minrecordite CaZn(CO$_3$)$_2$
functional: DFT-r2SCAN
modulus of rigidity: 42 GPa
tensile modulus: 111 GPa

corundum-type V2O3 (R-3c)
functional: DFT-r2SCAN
modulus of rigidity: 91 GPa
tensile modulus: 237 GPa
expt.: shear modulus 80.18 GPa (α-Al2O3 type (trigonal), single crystal, 273 K, Hill average, ultrasonic pulse)

tetragonal ordered Ta$_{0.5}$Nb$_{0.5}$ (P4$_2$/mmc)
functional: DFT-r2SCAN
modulus of rigidity: 50 GPa
tensile modulus: 137 GPa

Ti4WC5 (P63/mmc)
functional: DFT-r2SCAN
modulus of rigidity: 212 GPa
tensile modulus: 510 GPa

La3GdW6O23S (P1)
functional: DFT-r2SCAN
modulus of rigidity: 28 GPa
tensile modulus: 73 GPa

YNiGa2 (Cmcm)
functional: DFT-r2SCAN
modulus of rigidity: 55 GPa
tensile modulus: 140 GPa

HfZrC2 (R-3m)
functional: DFT-r2SCAN
modulus of rigidity: 183 GPa
tensile modulus: 436 GPa

rhombohedral CaBe$_2$Te$_2$ (R$\bar{3}$m)
functional: r2SCAN+rVV10
modulus of rigidity: 34 GPa
tensile modulus: 81 GPa